rock-salt TiN [Fm-3m], (110) surface, 9.0 Å film | GGA-PBE | N(E) within ~0.2 eV of EF 0.407 states/eV per atom
hafnium zirconium titanium nitride HfZrTiN3 [Imm2], (010) facet, 9.0-Å-thick slab | r²SCAN (remark: doubtful) | N(E) within ~0.2 eV of EF 0.435 states/eV per atom
L12 Ni3Fe, (111) facet, 6.1-Å-thick slab | vdW-DF-C09 | N(E) within ~0.2 eV of EF 0.959 states/eV per atom | spin polarisation of the electronic states near the Fermi level -67.95 % | maximum site-projected spin moment 2.949 Bohr magnetons
hafnium tantalum carbide HfTaC2 [P4/mmm], (110) facet, 6.8-Å-thick slab | BLYP | N(E) within ~0.2 eV of EF 0.277 states/eV per atom
Ni3Bi4 intermetallic [C2/m] | GGA-PBEsol | N(E) within ~0.2 eV of EF 0.465 states/eV per atom
vanadium niobium oxide VNbO4 [Imm2], (100) facet, 8.0-Å-thick slab | GGA-PBE (remark: doubtful) | N(E) within ~0.2 eV of EF 0.200 states/eV per atom | spin polarisation of the electronic states near the Fermi level 99.99 %
D023-ZrGa3 [I4/mmm], (100) facet, 8.0-Å-thick slab | r²SCAN | N(E) within ~0.2 eV of EF 0.330 states/eV per atom
L12 MnNi3 | LDA | N(E) within ~0.2 eV of EF 1.049 states/eV per atom | Fermi-surface average of vF 2.580 10⁵ m/s | spin polarisation of the electronic states near the Fermi level 4.15 % | maximum site-projected spin moment 3.299 Bohr magnetons [observed: ordered moment = 3.18 μB (Cu3Au type, ordered, for Mn, 298 K, neutron diffraction)]